Calculated properties

[RPBE//r2SCAN+rVV10] otherwise H-covered Ge(110), reaction Si3H8(g) → SiH(SiH3)2* + H* (dissociative adsorption) at two bonded surface atoms (bare Ge and bare Ge), 1.36 nm² cell (remark: not checked against measurements): precursor-state adsorption energy before reaction (negative = bound) = 0.31 eV, product energy referenced to the separated reactants = -0.64 eV
[PBEsol on rescaled r2SCAN geometries] Hf (P63/mmc), O trapped at a vacancy, O next to 5 Hf, including the vacancy's formation, O taken from H2O with release of H2 (remark: not checked against measurements; a site further from the vacancy may bind it more): energy of solution ΔE_sol (ZPE not included) = -0.74 eV, heat of solution with the ZPE correction calculated in r2SCAN = -0.97 eV
[HSE06 on r2SCAN+rVV10 geometries] non-polar Pbcn phase of Hf0.5Zr0.5O2 with 37.5% of the cations replaced by Ti, stress-free, one quasi-random Ti12Hf10Zr10O64 cell (remark: not checked against measurements): calculated bandgap (counting any defect levels) = 4.7 eV
[r2SCAN] crystalline silicon (Fd-3m) with 9.2×10²⁰ cm⁻³ of indium impurities occupying 1.85% of the lattice sites, periodic array of neutral dopants, at the undoped r2SCAN lattice, no spin-orbit coupling (remark: not checked against measurements): doping-induced shift of the lowest VBM-derived level = -0.467 eV, SW of the lowest VBM sublevel = 27 %, change in energy with doping of the next-to-lowest level arising from valence band edge splitting = 0.302 eV, spectral weight of the second-lowest VBM-derived level = 71 %
[B3LYP-D4/C-PCM] the intermediate in the aqueous cleavage of the Ge-H bond of GeH(SiH3)(OH)-H (a cluster model of SiGe) by HF2⁻, 3 further explicit waters, etchant at 1 mol/L, associative path; at this point: adduct: interatomic distance r(Ge-H) for the bond to the departing group = 1.534 angstrom, Ge–F bond distance (new bond) = 2.173 angstrom, angle θ between the newly formed bond and the bond to the leaving group (LG) = 85 degrees
[PBEsol] Ti3Ni4 intermetallic (R-3, no. 148), r2SCAN structure: ballistic conductance per unit area across the (0001) plane = 0.540 ×10¹⁵ S/m², ballistic conductance per unit area across the (10-10) plane = 0.399 ×10¹⁵ S/m², ballistic conductance per unit area across the (11-20) plane = 0.397 ×10¹⁵ S/m², ballistic conductance per unit area across the (10-11) plane = 0.511 ×10¹⁵ S/m²
[r2SCAN] amorphous 10:1:1 indium-gallium-zinc oxide, Ga atom (bonded to 5 O; 2.81 Å from the defect) at interstitial H (charge -1; as a hydroxyl; nearest metals In at 2.6 Å, Ga at 2.6 Å, Ga at 2.8 Å, In at 2.8 Å and In at 3.1 Å) (remark: such values missed their lab check; a learned potential made the glass; it may ionize in a larger cell; metals trap two of the electrons, and in HSE06 such forms are almost never as stable as charge +1; includes a lasting rearrangement of the glass): ⁷¹Ga QCC (C_Q) = 14.8 MHz, electric-field-gradient (EFG) asymmetry η = 0.89
[r2SCAN] Al (Fm-3m), Cu-S pair (Cu on Al's site and S off-centre on a vacant Al site), 108-site supercell, 5.08 Å apart, on lattice sites 4.88 Å apart, sharing no host neighbours, S beside 3 Al (remark: this method missed its lab check on indium's pairs in Cu and Ag; may include binding to the vacancy beside S; may not be converged with the k-mesh): pair binding energy (positive when binding is favorable) = 0.027 eV
[HSE06] CuAu-ordered GaAlAs2 (P-4m2), Ta on Ga's site, an ordered alloy (remark: spin-orbit coupling matters here, and is left out; less sure for a partly filled d or f shell; a charge may not be stable): (2+/+) double donor level above the valence band = 0.26 eV, (2+/+) double donor level below the conduction band = 1.58 eV
[HSE06-D3(BJ)//r2SCAN+rVV10] α-cristobalite SiO2(101) with 4.9 NH2 per nm², 1.63 nm² cell (remark: the slab has a lower form; the surface is metastable, as it has a lower form): slab HOMO energy vs. vacuum = -6.70 eV, conduction band minimum of the slab relative to vacuum = -0.61 eV
[CCSD(T)//ωB97X-D3(BJ)] SiHCl + H⁻ channel of DEA to gaseous SiH2Cl (remark: not checked against measurements): 0 K thermochemical threshold energy = 1.77 eV
[r2SCAN+rVV10 with HSE06 band edges] h-boron nitride, point defect Ba_B, with the pure elements as reservoirs (remark: not converged with the cell's size; not checked against measurements): E_form (E_F at midgap) = 6.44 eV, favored charge state for the Fermi level at the gap center = -1 e